Simulation summary

Within HSE06, a tellurium-for-selenium substitution (site 2 of 5) in Hg2Zn3Se5 (space group No. 8) (site fraction 1/15) is found to have a theoretical widest gap near the Fermi level of 1.113 eV and a theoretical gap between filled and empty levels of 1.113 eV. Within HSE06, a neutral platinum-on-hafnium antisite defect in ScHfPtPd (space group No. 216) (32-atom supercell, elemental reference states) (remark: doubtful: it includes the strain energy of another functional's geometry) is found to have a formation energy of -1.37 eV.